Na2BiCu4O8 (I4/mmm) / r2SCAN / density: 5.14 g/cm³ / energy above competing phases: 119 meV/atom / cohesive energy: 3.78 eV/atom / states at Fermi level: 0.10 per eV per atom
tetragonal Ni6 Ru1 Zn1 (I4₁/amd) / r2SCAN / energy of formation: -0.02 eV/atom
orthorhombic Al1 Ga1 Te2 (Cmc2₁), V(Al)[0], aluminum-rich environment / r2SCAN+rVV10 / defect formation energy: 1.68 eV
orthorhombic Ir1 Mn1 P1 (Pnma), elements: metals / r2SCAN / energy of the cheapest swap of two unlike atoms: 1.18 eV
orthorhombic Hf1 Mg3 O20 Ta6 (Cmm2) / HSE06 / volume: 11.5 Å³/atom
tetragonal Cu1 Ni1 Zn2 (P4/mmm) / r2SCAN / volume: 12.0 Å³/atom
rhombohedral Mo2 O11 Sb2 (R32) / r2SCAN+rVV10 / net moment: 0.00 μB/atom
rhombohedral Au2 Hf3 N2 (R-3m) / r2SCAN / volume: 15.1 Å³/atom